{"compound": "BeSnMg2Se4", "space_group": "C2/m", "method": "r2SCAN", "mean atomic volume [Å^3/atom]": 20.9}
{"compound": "TiBr2Cl", "space_group": "Amm2", "method": "HSE06+D3", "calculated energy gap [eV]": 1.71}
{"compound": "Ni4Y2MgSi3", "space_group": "P-4m2", "method": "PBEsol", "near-Fermi-level density of states (DOS, window half-width ≈ 0.2 eV) [states/eV per atom]": 0.656}
{"compound": "Ti2HfSi3", "space_group": "C2/c", "method": "MS-PBEl", "remark": "doubtful: it includes the strain energy of another functional's geometry", "formation enthalpy [eV per atom]": -0.71}
{"compound": "AgNiI4", "space_group": "C2", "method": "PET-OMat-S (machine-learned potential)", "remark": "doubtful", "Θ_D (elastic) [K]": 85.87}
{"compound": "Ir3ZrY2", "space_group": "P4/mmm", "system": "+2% biaxial strain in the (001) plane, other dimensions held", "method": "PBEsol", "calculated energy gap [eV]": 0.00}
{"compound": "In3Pu", "space_group": "P4/mmm", "system": "+2.4% biaxial strain in the (001) plane, other dimensions held", "method": "r2SCAN", "remark": "not the ground state", "calculated energy gap [eV]": 0.00}
{"compound": "La2Ag2AlInGa4", "space_group": "Pmm2", "method": "MACE-MPA-0 (machine-learned potential)", "mean atomic volume [Å^3/atom]": 22.0}
{"compound": "SnAg2S2Te", "space_group": "Cmc21", "method": "AM05", "remark": "doubtful: the gap is so narrow that the bands may be crossed or inverted", "calculated energy gap [eV]": 0.09}
{"compound": "Zn5MgS6", "space_group": "C222", "method": "HSE06", "remark": "doubtful: it includes the strain energy of another functional's geometry", "formation enthalpy [eV per atom]": -1.03}
{"compound": "PtFeBaP2", "space_group": "F222", "method": "MGGAC", "magnetic moment per atom [μB/atom]": 0.00}
{"compound": "CoNi2Pt3Al6", "space_group": "Pm", "system": "on the lattice of CoNi2Cu3Al6", "method": "PBEsol", "near-Fermi-level density of states (DOS, window half-width ≈ 0.4 eV) [states/eV per atom]": 0.419, "spin polarization around the Fermi energy [%]": -3.54, "highest spin moment of any atom [μ_B]": 0.483}
{"compound": "TaCo2Sr5O10", "space_group": "P1", "method": "PBE+U", "a [Å]": 5.484, "unit-cell edge length b [Å]": 5.486, "length of lattice vector c [Å]": 9.939}
{"compound": "Zr2SrBaO6", "space_group": "R3m", "method": "PBEsol", "mean atomic volume [Å^3/atom]": 14.4}
{"compound": "PdSrCl6", "space_group": "R-3", "method": "r2SCAN", "C33 [GPa]": 45.83, "C44 [GPa]": 14.33, "aggregate shear-wave velocity V_S [km/s]": 1.757, "Θ_D (elastic) [K]": 198.2}
{"compound": "ZrHf3Se7Te", "space_group": "P3m1", "method": "LDA", "near-Fermi-level density of states (DOS, window half-width ≈ 0.4 eV) [states/eV per atom]": 0.192}
{"compound": "ScLa2Te", "space_group": "Cmme", "method": "r2SCAN", "ρ [g/cm^3]": 5.504, "average nearest-neighbor distance [Å]": 3.167, "a [Å]": 7.804, "unit-cell edge length b [Å]": 13.13, "length of lattice vector c [Å]": 10.60, "⟨d_NN⟩ (Sc site, 6-fold coordination) [Å]": 3.350}
{"compound": "Heusler ZrCo2Sn", "space_group": "Fm-3m", "method": "PBEsol", "remark": "doubtful", "spin polarization around the Fermi energy [%]": 42.51}
{"compound": "GaCr7", "space_group": "I4/mmm", "method": "r2SCAN", "remark": "doubtful", "formation enthalpy [eV per atom]": -0.03}
{"compound": "PdMoTiTa", "space_group": "P4mm", "method": "r2SCAN+rVV10", "near-Fermi-level density of states (DOS, window half-width ≈ 0.2 eV) [states/eV per atom]": 0.720, "mean Fermi velocity ⟨v_F⟩ [10⁵ m/s]": 3.652}
{"compound": "SnClI", "space_group": "Pnma", "method": "optB88-vdW", "remark": "doubtful", "hole conductivity effective mass (directional harmonic mean) [mₑ]": 0.642}
{"compound": "cadmium aluminate", "space_group": "P-42m", "method": "PBEsol", "formation enthalpy [eV per atom]": -2.40, "experimental value": "CdAl2O4 (phase not stated): formation enthalpy = -458.8 kcal/mol (298 K)"}
{"compound": "Cu4MnTe3Se", "space_group": "Cm", "method": "AM05", "near-Fermi-level density of states (DOS, window half-width ≈ 0.2 eV) [states/eV per atom]": 0.374, "spin polarization around the Fermi energy [%]": 56.81, "highest spin moment of any atom [μ_B]": 3.385}
{"compound": "Cu6Ni", "space_group": "C2/m", "system": "+0.75% uniaxial strain along [010]", "method": "HSE12", "mean atomic volume [Å^3/atom]": 11.7}